G-La2Si2O7 (P21/c): theory against experiment

Density. Calculations give 4.67 g/cm³ with HSE06, 4.69 g/cm³ with r2SCAN and 4.76 g/cm³ with r2SCAN+rVV10. In the lab it is 4.71 g/cm³ (type G (pseudo-orthorhombic, P21/n), powder, X-ray density) and 4.61 g/cm³ (type G (pseudo-orthorhombic, P21/n), powder, 293 K, pycnometer).